First-principles data

isolated Pd atom adsorbed on the clean α-Al2O3(0001) surface, unreacted on the surface | HSE06+D3(BJ)//r²SCAN+rVV10 (remark: the same calculation in r2SCAN+rVV10 missed its lab check) | binding energy relative to the free atom (positive = bound): 1.55 eV
Ag adatom on bare TiN(111), Ti-terminated, unreacted on the surface | r²SCAN+rVV10 (remark: this method missed its lab check; the program warned about an electronic state; the slab's magnetism may be an artefact) | binding energy relative to the free atom (positive = bound): 3.23 eV
single Ni adatom on α-cristobalite SiO2(101) with 4.9 F per nm², unreacted on the surface | rev-vdW-DF2 (remark: the same calculation in r2SCAN+rVV10 missed its lab check; an atom lies within the surface; the program warned about an electronic state) | binding energy relative to the free atom (positive = bound): 1.11 eV
single zinc adatom on the hydrogen-terminated (111) surface of silicon (one hydrogen atom per top-layer atom), unreacted on the surface | r²SCAN+rVV10 (remark: this method missed its lab check) | binding energy relative to the free atom (positive = bound): 0.10 eV
Co adatom on bare GaN(10-10), unreacted on the surface | r²SCAN+rVV10 (remark: this method missed its lab check) | binding energy relative to the free atom (positive = bound): 2.80 eV
a single In adatom on bare monoclinic HfO2(-111), unreacted with the surface | GGA-PBEsol (remark: the same calculation in r2SCAN+rVV10 missed its lab check) | binding energy relative to the free atom (positive = bound): 1.42 eV
single In adatom on a free monolayer of MoS2, with one top S in 16 missing, unreacted on the surface | GGA-PBEsol (remark: the same calculation in r2SCAN+rVV10 missed its lab check) | binding energy relative to the free atom (positive = bound): 2.56 eV
Cu adatom on bare MgO(100), unreacted on the surface | rev-vdW-DF2 (remark: the same calculation in r2SCAN+rVV10 missed its lab check) | binding energy relative to the free atom (positive = bound): 1.05 eV